Calculated properties

Calculations on GeSiSbP3 in Pnma (temperature: 300, bands: hse06, carriers: holes, doping: 19) with strained cells' stresses (r2SCAN+rVV10) yield a longitudinal modulus, as AMSET was given it of 61 GPa.
Calculations on Li1 Rh1 S2 in P-3m1 (temperature: 300, bands: hse06, carriers: holes, doping: 19) with strained cells' stresses (r2SCAN) yield a longitudinal modulus, as AMSET was given it of 133 GPa.
With strained cells' stresses (r2SCAN+rVV10), we obtain for LiNbCl6 (lithium hexachloroniobate) in R-3 (temperature: 900, bands: hse06, carriers: holes, doping: 19) a longitudinal modulus, as AMSET was given it of 40 GPa.
With strained cells' stresses (r2SCAN), we obtain for ZnBe4Se5 in R3m (temperature: 300, bands: hse06, carriers: holes, doping: 19) a longitudinal modulus, as AMSET was given it of 140 GPa.
With strained cells' stresses (r2SCAN+rVV10), we obtain for Cl3 I1 Pd2 in P1 (temperature: 300, bands: hse06, carriers: holes, doping: 19) a longitudinal modulus, as AMSET was given it of 33 GPa.
Calculations on H4 Li2 Mg1 in Fd-3m (temperature: 600, bands: hse06, carriers: holes, doping: 21) with strained cells' stresses (r2SCAN) yield a longitudinal modulus, as AMSET was given it of 68 GPa.
Calculations on K2TiWN4 in I-4 (temperature: 300, bands: hse06, carriers: holes, doping: 19) with strained cells' stresses (r2SCAN) yield a longitudinal modulus, as AMSET was given it of 99 GPa.
Calculations on H1 Nb1 S2 in P63/mmc (temperature: 300, bands: hse06, carriers: holes, doping: 19) with strained cells' stresses (r2SCAN+rVV10) yield a longitudinal modulus, as AMSET was given it of 106 GPa.
Calculations on NaCuO2 (sodium cuprate(III)) in C2/m with strained cells' stresses (r2SCAN) yield a longitudinal modulus, as AMSET was given it of 124 GPa.
Calculations on Li4 N2 Zn1 in R-3m with strained cells' stresses (r2SCAN) yield a longitudinal modulus, as AMSET was given it of 134 GPa.
With strained cells' stresses (r2SCAN+rVV10), we obtain for Ag1 Cd3 Lu1 Se5 in P3m1 (temperature: 300, bands: hse06, carriers: electrons, doping: 19) a longitudinal modulus, as AMSET was given it of 74 GPa.
With strained cells' stresses (r2SCAN+rVV10), we obtain for S1 Se1 Zr1 in P3m1 (temperature: 300, bands: hse06, carriers: electrons, doping: 19) a longitudinal modulus, as AMSET was given it of 68 GPa.
Calculations on Co1 Li1 S2 in P-3m1 (temperature: 300, bands: hse06, carriers: holes, doping: 19) with strained cells' stresses (r2SCAN) yield a longitudinal modulus, as AMSET was given it of 153 GPa.
With strained cells' stresses (r2SCAN), we obtain for Ca1 Li4 S2 Se1 in R-3m (temperature: 300, bands: hse06, carriers: holes, doping: 19) a longitudinal modulus, as AMSET was given it of 91 GPa.
Calculations on Bi1 Br6 Cs2 Li1 in Fm-3m (temperature: 300, bands: hse06, carriers: holes, doping: 19) with strained cells' stresses (r2SCAN+rVV10) yield a longitudinal modulus, as AMSET was given it of 37 GPa.
Calculations on Rb2Ca2TeO6 in C2/m with strained cells' stresses (r2SCAN) yield a longitudinal modulus, as AMSET was given it of 103 GPa.
With strained cells' stresses (PBEsol), we obtain for Ho2 S2 Se1 in Immm a longitudinal modulus, as AMSET was given it of 93 GPa.
With strained cells' stresses (r2SCAN), we obtain for CaAl2Si2-type BaMg2As2 (temperature: 300, bands: hse06, carriers: electrons, doping: 19) a longitudinal modulus, as AMSET was given it of 98 GPa.
With strained cells' stresses (r2SCAN), we obtain for B1 Cu1 S1 Se1 in Cc (temperature: 300, bands: hse06, carriers: holes, doping: 19) a longitudinal modulus, as AMSET was given it of 190 GPa.
Calculations on H1 I2 La1 in P63/mmc (temperature: 300, carriers: holes, doping: 19) with strained cells' stresses (r2SCAN+D4) yield a longitudinal modulus, as AMSET was given it of 37 GPa.
Calculations on Cu1 Ga1 I4 in I-4 (temperature: 300, bands: hse06, carriers: holes, doping: 19) with strained cells' stresses (r2SCAN+rVV10) yield a longitudinal modulus, as AMSET was given it of 28 GPa.
Calculations on Ag1 Lu1 Se2 in P-3m1 (temperature: 300, carriers: holes, doping: 19) with strained cells' stresses (r2SCAN+rVV10) yield a longitudinal modulus, as AMSET was given it of 97 GPa.
Calculations on InTiTaO6 in Pc with strained cells' stresses (r2SCAN) yield a longitudinal modulus, as AMSET was given it of 300 GPa.
Calculations on corundum-type Mg4Ta2O9 (temperature: 300, bands: hse06, carriers: holes, doping: 19) with strained cells' stresses (r2SCAN) yield a longitudinal modulus, as AMSET was given it of 283 GPa.
Calculations on Be1 Li6 O4 in Fd-3m (temperature: 300, bands: hse06, carriers: holes, doping: 19) with strained cells' stresses (r2SCAN) yield a longitudinal modulus, as AMSET was given it of 180 GPa.